DFT results

| Crystal | Space group | Functional | Result |
|---|---|---|---|
| In2ScY3 | Cmmm, no. 65 | DFT-r2SCAN | unsigned quadrupole coupling constant (QCC) of In 83.6 MHz; max. NQR freq. (In) 13.2 MHz |
| Bi2Sr2O5 | Ima2, no. 46 | DFT-r2SCAN | 6s orbital population per Bi atom (occupied states) 1.7; occupied Bi 6s band center relative to the valence band maximum -9.16 eV; 6p orbital population per Bi atom (occupied states) 1.5; occupied Bi 6p band center relative to the valence band maximum -4.20 eV; 2p orbital population per O atom (occupied states) 5.1; occupied O 2p band center relative to the valence band maximum -2.99 eV |
| Pd5NiSe | P4/mmm, no. 123 | DFT-r2SCAN | atomic volume 15.6 Å^3/atom |
| CrAcO3 | Pm-3m, no. 221 | r²SCAN+U shifted to the HSE06 gap | static refractive index n(0) 2.15; high-frequency relative permittivity 4.61; optical constant n at 589 nm 2.19; νd 39; direct absorption edge (α = 1 μm⁻¹) 4.71 eV; calculated absorption onset relative to the band gap 0.35 eV |